rhombohedral Mg4 Zn3 [R$\bar{3}$, no. 148], neutral Zn vacancy (VZn), 28-atom supercell by r2SCAN → D(E) averaged from about 0.4 eV below to about 0.4 eV above E$_F$ 0.291 states/eV per atom
TiCoSi [P-62m], Li substituting for Co, 1 in 9 by PBEsol → D(E) averaged from about 0.4 eV below to about 0.4 eV above E$_F$ 0.702 states/eV per atom
tetragonal C1 Fe2 Mn1 Sc1 [P4/mmm, no. 123], substitutional P on the C site (PC), 1 in every 8 substituted by r2SCAN → D(E) averaged from about 0.4 eV below to about 0.4 eV above E$_F$ 0.677 states/eV per atom, near-E$_F$ spin polarization -41.49 %, total magnetic moment per cell 36.97 Bohr magnetons, largest atomic spin magnetic moment 3.336 Bohr magnetons
monoclinic C6 Mo1 Ta4 V1 [C2/m, no. 12] by r2SCAN+rVV10 → D(E) averaged from about 0.4 eV below to about 0.4 eV above E$_F$ 0.414 states/eV per atom
rhombohedral Au1 La2 Rh3 [R$\bar{3}$m, no. 166] by WC → D(E) averaged from about 0.4 eV below to about 0.4 eV above E$_F$ 0.677 states/eV per atom
orthorhombic Fe1 Ge1 Mn1 [Pnma, no. 62] by r2SCAN → D(E) averaged from about 0.4 eV below to about 0.4 eV above E$_F$ 0.357 states/eV per atom, near-E$_F$ spin polarization -24.01 %, largest atomic spin magnetic moment 3.176 Bohr magnetons
hexagonal Co1 F3 Fr1 [P6$_3$/mmc, no. 194], neutral Fr vacancy (VFr), 30-atom supercell by PBEsol → D(E) averaged from about 0.4 eV below to about 0.4 eV above E$_F$ 0.568 states/eV per atom, near-E$_F$ spin polarization -99.97 %, total magnetic moment per cell 19 Bohr magnetons, largest atomic spin magnetic moment 2.670 Bohr magnetons
Nb3S4 [P63/m], Zn substituting for Nb, 1 in 12 by PBEsol → D(E) averaged from about 0.4 eV below to about 0.4 eV above E$_F$ 0.389 states/eV per atom
Ta3MoS7Se [R3m], neutral Mo-on-Ta antisite (site 2 of 3), 36-atom cell by rVV10 → D(E) averaged from about 0.4 eV below to about 0.4 eV above E$_F$ 0.521 states/eV per atom
tetragonal Al11 Hg1 Nb1 Ta1 Ti2 [P4/mmm, no. 123] by PBEsol → D(E) averaged from about 0.4 eV below to about 0.4 eV above E$_F$ 0.427 states/eV per atom
W2B [I4/mcm], O substituting for B, 12.5% O by PBEsol → D(E) averaged from about 0.4 eV below to about 0.4 eV above E$_F$ 0.612 states/eV per atom
monoclinic Co1 Ge4 Nb1 Ni3 W3 [Pm, no. 6] by LDA → D(E) averaged from about 0.4 eV below to about 0.4 eV above E$_F$ 0.560 states/eV per atom